DFT results

HSE06 on r2SCAN geometries run on AlN (P63mc) with Sn on 6.25% of the Al sites (3.0×10²¹ cm⁻³), periodic array of neutral dopants, at the undoped r2SCAN lattice, no spin-orbit coupling (remark: not checked against measurements) finished: mean energy of the minority-spin Sn p level in the conduction band (above the valence band edge) = 6.48 eV, bottom of the minority-spin Sn p level in the conduction band (above the valence band edge) = 6.07 eV, top of the minority-spin Sn p level in the conduction band (above the valence band edge) = 6.66 eV, filling of the minority-spin Sn p level in the conduction band = 0.0 %, share on Sn of the minority-spin Sn p level in the conduction band = 27 %